According to MVS, the (100) surface of GaAlSb2 (space group Pca21) (15.0 Å film) has an electron affinity (EA) of 4.16 eV.
According to rev-vdW-DF2, alpha-tin(II) oxide has a formation energy per atom of -1.45 eV/atom. Experiment gives it a formation enthalpy of -280.7 kJ/mol (298 K).